| compound | space group | case | method | result |
|---|---|---|---|---|
| LaThIrPt5Ga | Cm, #8 | (001) facet | RPBE | hydrogen adsorption energy calculated with the RPBE functional -0.24 eV; CH3 adsorption energy (RPBE) 1.15 eV; RPBE ΔΔE_ads (H − CH3) -1.39 eV |
| Ta2Ru3 | I4/mmm | (001) surface, slab: large | RPBE | hydrogen adsorption energy calculated with the RPBE functional -0.37 eV |